Computed values

crystal, space group, system, functional, remark, result
otherwise clean pseudomorphic Si0.5Ge0.5(001)-2×1 on Si (−2.0% in-plane strain), -, "reaction GeH2* → GeH* + H* (decomposition of an adsorbed fragment; the group's H moves to a surface Ge atom that is bonded to its site) bridging neighbouring atoms of two dimers in one row (Si and Si), 2.36 nm² cell", r²SCAN+rVV10, "this method missed its lab check on barriers; a state with two lone dangling bonds may have a lower, spin-polarized form; one random arrangement of the alloy; other bonds change too", activation energy of the reverse reaction 1.09 eV
bare W(100) surface, -, "one impact of a neutral 15 eV He atom, incident along the normal, on a line that passes 1.21 Å from W at the top and 1.58 Å from W at the top, slab at 0 K, depths below the host's highest atom, negative above it", r²SCAN molecular dynamics, "one trajectory, not a mean", projectile depth position (t = 0.5 fs) -3.27 Å; projectile depth position (t = 2.9 fs) -2.62 Å; projectile depth position (t = 5.4 fs) -1.97 Å; projectile depth position (t = 7.8 fs) -1.32 Å; projectile depth position (t = 10.5 fs) -0.68 Å; projectile depth position (t = 14 fs) -0.10 Å
electron-induced ion-pair dissociation of gaseous CHF2CHF2 into CHF2⁺ and CHF2⁻, -, "parent molecule: 1,1,2,2-tetrafluoroethane", r²SCAN-D4//ωB97X-D3(BJ), not checked against measurements, reaction threshold energy from thermochemistry at 0 K 11.99 eV
amorphous In-Ga-Zn-O (In:Ga:Zn = 2:2:1), -, "O atom (of a hydroxyl; neighbours Zn at 2.00 Å (which has 4 O), Ga at 2.01 Å (6 O), In at 2.31 Å (6 O); H at 0.975 Å; 0.98 Å from the defect) at interstitial H (charge -1; as a hydroxyl; nearest metals Ga at 2.4 Å, In at 2.4 Å, Zn at 2.5 Å, Zn at 2.7 Å and In at 3.1 Å)", r2SCAN, "not checked against measurements; a learned potential made the glass; metals trap two of the electrons, and in HSE06 such forms are almost never as stable as charge +1; includes a lasting rearrangement of the glass; without the cell's charged background, about 0.2 eV higher per unit of positive charge; with the core hole its sign may differ", initial-state O 1s binding energy relative to the average for oxygen in the defect-free film 0.60 eV; initial-state O 1s core-level shift (CLS) from the same atom's binding energy in the pristine structure 0.87 eV
(010) YF3, -, "reaction Y(CH3)2* + F* + CH4(g) → Y(CH3)3* + HF(g) at a top Y atom (originally bonded to 8 F), 1.66 nm² cell", ωB97M-V//r²SCAN+rVV10, not checked against measurements, ΔE_rxn for the ligand-uptake step 3.82 eV
the gas-phase dissociative electron attachment e⁻ + GaH3(NH3) → GaH3⁻ + NH3, -, -, PBE0-D3(BJ)//ωB97X-D3(BJ), not checked against measurements, reaction threshold energy from thermochemistry at 0 K 0.49 eV
Cu, Fm-3m, "free-standing 0.76 nm thick (110) film, 6 atomic layers, with 5.5 N atoms/nm² adsorbed in an ordered layer on the top face, 300 K, current along [001]", r2SCAN, not checked against measurements; the adsorbed layer is unstable against desorbing as molecules, G_ball/W 4.84 G₀/nm; ballistic conductance per unit cross-sectional area 0.494 ×10¹⁵ S/m²; ballistic conductance per unit area relative to bulk 0.446; conductivity normalised by its bulk value at the same constant τ 0.321; ballistic conductance ratio G/G_clean (same crystallographic direction) 0.470
an N vacancy near the interface of SiO2 on GaN(1-100), -, "4.4 Å into the GaN from interface 2, at a site bonded to 4 Ga", HSE06, one site in one model; this method missed its lab check, "vertical trap level above E_V of GaN, charge state 0 → -1 3.83 eV; reorganization energy in the final charge state, q = 0 → -1 0.70 eV; vertical trap level above E_V of GaN, charge state -1 → 0 2.37 eV; reorganization energy in the final charge state, q = -1 → 0 0.76 eV; mass-weighted atomic displacement on charge capture or emission, ΔQ (0/-1) 3.1 amu^½ Å"
Bi-for-Ga substitution in a freestanding monolayer of GaS, -, -, HSE06, -, ground-state charge for electron chemical potential at midgap 0.00 e; most positive stable charge state 2 e; lowest stable charge state -1 e
isolated neutral P–Xe atom pair, -, "lowest electronic state found, spin-unrestricted", scalar-relativistic Hartree-Fock, unlike r2SCAN's, N_α − N_β at R = 0.25 Å 3; N_α − N_β at R = 0.45 Å 3; N_α − N_β at R = 1 Å 3
one molecule of H2S on freestanding holey graphene with one carbon hexagon removed and the 6 C atoms bordering the hole exchanged for N, -, -, transition-state theory on r²SCAN+rVV10, "not checked against measurements; assumes that the spin changes freely; the molecule can also react with the sheet; rough, by a factor of ten or more; no tunnelling", "common logarithm of the passage rate in s⁻¹ through one opening from gas at 1 bar and 25 °C -9.4; log10(prefactor/s⁻¹) for single-pore barrier crossing from the gas (p = 1 bar, T = 25 °C) 3.9; common logarithm of the passage rate in s⁻¹ through one opening from gas at 1 bar and 400 °C -1.4; log10(prefactor/s⁻¹) for single-pore barrier crossing from the gas (p = 1 bar, T = 400 °C) 4.6"
amorphous InGaZnO4, -, "Ga atom (bonded to 5 O at 1.86 to 2.24 Å), defect-free, quenched sample 6", r²SCAN with semicore states, such values missed their lab check; a learned potential made the glass, ⁷¹Ga NMR quadrupolar coupling parameter C_Q -24.0 MHz
SiBr3Cl adsorbed on Si-terminated C54-TiSi2(111), -, -, rev-vdW-DF2, -, length of the Cl–Si bond in the adsorbed state 2.04 Å; length of the Si–Br bond in the adsorbed state 2.21 Å
substitutional O at an inner N site in a freestanding WSi2N4 monolayer, -, -, r²SCAN+rVV10, -, ground-state charge for electron chemical potential at midgap 1 e
L12 LaPd3, -, r2SCAN structure, PBEsol, -, Sharvin conductance per unit area through the (001) plane 0.351 ×10¹⁵ S/m²; Sharvin conductance per unit area through the (110) plane 0.393 ×10¹⁵ S/m²; Sharvin conductance per unit area through the (111) plane 0.419 ×10¹⁵ S/m²
B-substituted wurtzite GaN (4.17% cation-site substitution), -, "stress-free, one quasi-random Ga46B2N48 cell, single domain", r2SCAN, not checked against measurements, elastic tensor component C11 370 GPa; elastic tensor component C12 134 GPa; elastic tensor component C13 97 GPa; elastic tensor component C33 409 GPa; elastic tensor component C44 101 GPa
SiHCl on the (0001) surface of ruthenium, -, -, r²SCAN+rVV10//rev-vdW-DF2, "the same calculation in rev-vdW-DF2 missed its lab check; some starts fell apart, so it may be short-lived", "ΔE_f (vs. SiH4(g), HCl(g), H2(g)) -3.18 eV"
(101)-oriented alpha-cristobalite SiO2 with a silanol number of 4.9 OH/nm2 (all single silanols), -, "reaction O-SiH(NMe2)2* + OH → O-Si(NMe2)2* + H2O (hydrogen abstraction by a radical; following O-H* + SiH(NMe2)3 → O-SiH(NMe2)2* + HNMe2; the grafted Si is bonded to one O of the surface), 1.63 nm² cell", RPBE//r²SCAN+rVV10, not checked against measurements, "ΔE_rxn (separated reactants → separated products) -1.26 eV; reaction energy ΔE_r before product desorption, referenced to the separated reactants -1.34 eV; desorption energy of the gas-phase product 0.08 eV"
short-circuited ZrN(111)/HfO2(001)/ZrN(111) capacitor with a polar Pca2_1 film and N-terminated electrodes, -, "8 cation planes thick, rock-salt ZrN strained to fit the film, abrupt single-domain model, polarization counted from cubic fluorite", RPBE on r²SCAN+rVV10 geometries, the same calculation in r2SCAN+rVV10 missed its lab check; the electrode is strained by up to 6.9%; an electrode reconstructed; includes any change in the interface's bonding, n-type Schottky barrier for P away from the electrode relative to P toward it -1.15 eV
N occupying the oxygen site in amorphous 1:4:1 In-Ga-Zn oxide, -, "at an O site originally bonded to Ga at 1.91 Å, Zn at 1.92 Å, In at 2.44 Å", HSE06 (relaxed in HSE06), "a learned potential made the glass; not checked against measurements, and a related check on crystals missed; one site in one model", correlation energy U -0.09 eV
amorphous TiO2 with 4.1 OH per nm², -, "reaction O-H* + Ru(C6H6)(chd) → O-Ru(chd)(C6H6·H)* (Ru(C6H6)(chd) = (benzene)(1,3-cyclohexadiene)ruthenium), 1.46 nm² cell", HSE06-D3(BJ)//r²SCAN+rVV10, r2SCAN+rVV10 missed its lab check on barriers; a lower path may exist; one patch of a glass that a learned potential made, "E_TS − E_IS, with the adsorbed state as initial state (IS) 1.45 eV; apparent barrier (transition state vs. separated reactants) 0.14 eV"
interstitial H in amorphous In-Ga-Zn oxide (In:Ga:Zn = 2:1:3), -, 162-atom sample no. 6, r2SCAN, "a learned potential made the glass; the activation energy is too high, to judge by measurements", long-range E_m from the lowest-energy site in the +1 charge state 1.42 eV
amorphous In-Ga-Zn-O (In:Ga:Zn = 5:1:3), -, "Zn atom (bonded to 4 O at 1.88 to 2.27 Å), defect-free, quenched sample 2", r²SCAN with semicore states, such values missed their lab check; a learned potential made the glass, nuclear quadrupole coupling constant C_Q of ⁶⁷Zn 42.9 MHz
wurtzite Ga0.75Sc0.25N with Gd on 2.08% of the cation sites, -, "stress-free, one quasi-random Ga35Sc12GdN48 cell, single domain", r²SCAN+rVV10, not checked against measurements, elastic tensor component C11 293 GPa; elastic tensor component C12 141 GPa; elastic tensor component C13 120 GPa; elastic tensor component C33 260 GPa; elastic tensor component C44 78 GPa
(0001) surface of β-Si3N4 with 6.0 OH and 6.0 NH groups per square nanometre, -, "reaction O-H* + Ru(cymene)(chd) → O-Ru(chd)(cymene·H)* (Ru(cymene)(chd) = (1,3-cyclohexadiene)(p-cymene)ruthenium), 1.50 nm² cell, gas at 10 Pa", transition-state theory on rev-vdW-DF2//r²SCAN+rVV10, this method missed its lab check on sticking probabilities; a lower path may exist; the saddle may be that of another motion; the slab has a lower form; with estimated vibrations, "lg(k/s⁻¹) for the reaction starting from the adsorbed state, 250 °C -1.5"
MoO2Cl2 adsorbed on Mo(110) precovered with 3.6 C2H5 per nm², -, 1.12 nm² cell, RPBE//rev-vdW-DF2, the same calculation in rev-vdW-DF2 missed its lab check on clean surfaces; it may split as it lands, ΔE_ads (negative for stable adsorption) -2.22 eV; ΔΔE_ads vs. clean surface (positive = weaker binding) 0.66 eV
isolated neutral Mo–Rh atom pair, -, "lowest electronic state found, the interaction energy over the bare nuclei's repulsion", scalar-relativistic r²SCAN, not checked against measurements, interatomic screening function at 0.7 Å separation 0.0236; interatomic screening function at 0.8 Å separation 0.0157; interatomic screening function at 0.9 Å separation 0.0103; interatomic screening function at 1 Å separation 0.00681; interatomic screening function at 1.1 Å separation 0.00448; interatomic screening function at 1.2 Å separation 0.00291
H interstitial at SiO2/polar Al0.25Ga0.75N interfaces, -, "4.8 Å into the Al0.25Ga0.75N from interface 2, the N face, (000-1), of Al0.25Ga0.75N against SiO2, bonded to 1 N at charge +1, bonded to 2 Al + 1 Ga at charge -1", TASK, one site in one model; the same calculation in HSE06 missed its lab check, effective U for charge state 0 -2.44 eV
"Al–Sc co-doped polar o-phase HfO2 (Pca2_1) with Al on 3.12% and Sc on 3.12% of cation sites, compensated by vacancies on 1.56% of O sites", -, "stress-free, one quasi-random Hf30AlScO63 cell, uniform polarization reversal with the polar and spacer layers swapping roles", LDA, the same calculation in r2SCAN+rVV10 missed its lab check; another path to the same state is lower; real films switch at far lower fields, "intrinsic E_c from the steepest slope of the path (forward) 20.0 MV/cm; theoretical intrinsic coercivity from the steepest slope of the polarization-reversal path, backward 16.7 MV/cm"
gaseous MgH(OiPr), -, name: hydrido(isopropoxo)magnesium, PBE0-D3(BJ)//ωB97X-D3(BJ), not checked against measurements, VIE 9.13 eV; adiabatic ionization energy 8.66 eV; EA_adiab 0.37 eV; VDE of the anion 0.93 eV
wurtzite-type AlN with boron substituted on 16.7% and yttrium on 16.7% of the cation sites, -, "stress-free, one quasi-random Al32B8Y8N48 cell", LDA, -, c-axis longitudinal acoustic velocity with piezoelectric stiffening 9.16 km/s
the gas-phase dissociative ionization e⁻ + SiHCl3 → SiCl3 + H⁺ + 2 e⁻, -, -, PBE0-D3(BJ)//ωB97X-D3(BJ), not checked against measurements, reaction threshold energy from thermochemistry at 0 K 17.32 eV